DFT results

compound & space group & system & experimental value & theory & remark & result \\
\hline
CaO & Pm-3m & at 4 GPa & CaO (phase not stated) at ambient pressure: electron mass = 0.68 m_e (700 to 800 K, polaron, Hall mobility) & SCAN+rVV10 & - & electron effective mass 0.59 m_e \\
I7 Nb3 Te1 & P3m1, trigonal & uniaxial strain ∥ [11$\bar{2}$0]: +1.6%, transverse dimensions constant & - & r2SCAN+D3(BJ) & doubtful & hole mass (harmonic mean over directions) 2.074 m_e \\
Al2 In1 P1 Sb2 & Cm, monoclinic & - & - & OFR2 & doubtful & electron effective mass 0.12 m_e \\
C$_6$H$_{18}$N$_8$O$_6$S$_2$ & P$\bar{1}$, triclinic & -3.6% biaxial strain parallel to (001), zero out-of-plane strain & - & SevenNet-0+D3(BJ) (machine-learned potential) & - & energy relative to the unstrained cell 3.198 meV/atom; mean in-plane stress, positive in tension -1.810 GPa \\
C8H6S2 & P21/c & - & - & rVV10 & - & lowest optical phonon at the zone centre (negative if imaginary) 35.27 cm⁻¹ \\
Al2 Co1 Cu1 Rh2 Ti2 & P$\bar{4}$m2, tetragonal & - & - & LDA & - & elastic constant C13 183.7 GPa; elastic constant C33 238.4 GPa; elastic constant C44 108.2 GPa; largest spin moment on one atom 0.692 μB; magnetocrystalline anisotropy (positive for an easy axis) -0.001 meV/atom; magnetocrystalline anisotropy per volume (positive for an easy axis) -0.018 MJ/m³ \\
Hf4CrCN4 & I4mm & - & - & HSE06 & - & largest spin moment on one atom 3.219 μB \\
F6 Rh1 Tl2 & Fm$\bar{3}$m, cubic & uniaxial strain ∥ [110]: -3%, transverse dimensions constant & - & r²SCAN & - & mean distance to the nearest neighbour 2.138 Å; shortest distance from Rh to its first shell of neighbours 1.904 Å; longest distance from Rh to its first shell of neighbours 1.951 Å \\
P (phosphorus) & R$\bar{3}$m, rhombohedral & relaxed from C2/m & - & r2SCAN+D3(BJ) & - & density of states within about 0.2 eV of the Fermi level 0.124 states/eV per atom; energy relative to the R-3m structure 0.00 meV/atom \\
Ag1 Au1 In8 & C222, orthorhombic & - & - & LDA & doubtful & density of states within about 0.2 eV of the Fermi level 0.398 states/eV per atom \\
ordered CaMg$_{0.5}$Hg$_{0.5}$As$_2$ & I$\bar{4}$m2, tetragonal & - & - & r²SCAN & - & formation energy -0.74 eV/atom \\
ordered Sc$_{0.2}$In$_{0.6}$Al$_{0.2}$N & Imm2, orthorhombic & - & - & r²SCAN & - & formation energy -0.69 eV/atom \\
Lu2Pd3ZnSi4 & P-4m2 & - & - & HISS & - & computed band gap 0.00 eV \\
B8P6SbAs & Amm2 & -3.6% uniaxial strain along [001], other dimensions held & - & GFN1-xTB (tight binding) & - & electron effective mass 0.50 m_e \\
B6 Mn2 Sc1 & Immm, orthorhombic & antiferromagnetic order between adjacent (110) planes & - & PBEsol & - & density of states within about 0.4 eV of the Fermi level 0.472 states/eV per atom; largest spin moment on one atom 0.000 μB; energy relative to the ferromagnetic start 15.53 meV per Mn atom \\
LaGa2Sb & P4/mmm & - & - & PBEsol & - & formation energy -0.62 eV/atom \\
CaSnCl6 & P312 & - & - & PBEsol & - & bulk modulus 25 GPa \\
Cu2 Ta1 V3 & P$\bar{1}$, triclinic & - & - & LDA & doubtful: it includes the strain energy of another functional's geometry & energy relative to the Amm2 order 2.864 meV/atom \\
HfMo8 & I4/mmm & - & - & HSE06 & - & computed band gap 0.00 eV \\
C$_7$H$_7$ClO$_4$ & P$\bar{1}$, triclinic & +4.5% biaxial strain parallel to (010), zero out-of-plane strain & - & TASK & - & computed band gap 3.55 eV \\
Au1 Fe2 Pd3 & P4/mmm, tetragonal & spin polarisation off & - & PBEsol & - & lattice constant a 2.681 Å; lattice constant c 11.25 Å; density 12.89 g/cm³; mean distance to the nearest neighbour 2.576 Å \\
Mg1 S1 Se2 Zn2 & Cmc2$_1$, orthorhombic & - & - & PBEsol & - & density 4.252 g/cm³; mean distance to the nearest neighbour 2.385 Å; lattice constant a 11.92 Å; lattice constant b 6.917 Å; lattice constant c 6.537 Å; mean distance from the Zn site to its 4 nearest neighbours 2.413 Å \\
B4 Lu2 Rh5 & Fmmm, orthorhombic & - & - & PET-OMat-S (machine-learned potential) & - & volume 13.3 Å³/atom \\
CaPb4Te2Se3 & Cm & - & - & HSE06 & - & computed smallest direct gap 1.519 eV \\
Ni1 Si2 Ti1 V2 & R$\bar{3}$m, rhombohedral & -1.5% biaxial strain parallel to (0001) & - & PET-OMat-S (machine-learned potential) & - & volume 15.4 Å³/atom \\
K2Zr2O5 & C2/m & - & - & MACE-MPA-0 (machine-learned potential) & - & shear modulus (Hill average) 21.49 GPa; Young's modulus (Hill average) 55.89 GPa; Poisson's ratio (Hill average) 0.300; longitudinal speed of sound in a polycrystal 4.806 km/s; transverse speed of sound in a polycrystal 2.567 km/s; elastic Debye temperature 318.4 K \\
Pd3 Ta1 & Pmmn, orthorhombic & - & - & HSE06 & - & elastic Debye temperature 320.5 K \\
Co4 Cu1 Ti1 & F$\bar{4}$3m, cubic & - & - & PBEsol & - & volume 11.4 Å³/atom \\
Au5 In1 & P2/m, monoclinic & - & - & r²SCAN & - & volume 18.1 Å³/atom \\
CS$_2$ (carbon disulfide) & P4$_2$/mnm, tetragonal & external pressure of 2 GPa & - & LDA & - & electron effective mass 0.64 m_e \\
Be1 Cd2 S2 Se1 & Imm2, orthorhombic & - & - & PBEsol & - & lowest optical phonon at the zone centre (negative if imaginary) 53.93 cm⁻¹; mean electronic relative permittivity 6.413; long-wavelength refractive index (mean over directions) 2.533 \\
MnP-type molybdenum monoarsenide & Pnma, orthorhombic & applied [001]–[010] shear of +4.5% & - & rMS-RPBEl & - & density of states within about 0.2 eV of the Fermi level 0.550 states/eV per atom \\